Simulation summary

We ran DFT (r2SCAN) on Zn at the (10-13)[1-210] symmetric tilt grain boundary in hcp Ru (one solute atom per 0.67 nm²) (remark: this method missed its lab check) and found that its lowest segregation energy, referenced to a substitutional site in bulk Ru (negative values favour segregation) is -0.65 eV.